DFT results

compound  symmetry  method  remark  result
TlPbGeO3F  P-6m2  HSE06+BSE  -  binding energy of the lowest direct exciton 0.721 eV; energy of the lowest bright exciton 3.260 eV; refractive index at 589 nm with excitons 2.346
C3 Ge4 Si6 Sn1  Cm, no. 8  LDA  doubtful: it includes the strain energy of another functional's geometry  formation energy 0.18 eV/atom
Al4 Ca2 In3 Li1  P-4m2, no. 115  HSE12s  -  calculated band gap 0.00 eV
Fe6Si  R-3m  MACE-MPA-0 (machine-learned potential)  -  shear modulus (Hill average) 84.50 GPa; Young's modulus (Hill average) 219.9 GPa; elastic constant C11 325.8 GPa; elastic constant C12 132.9 GPa; elastic constant C13 100.1 GPa; elastic constant C33 340.8 GPa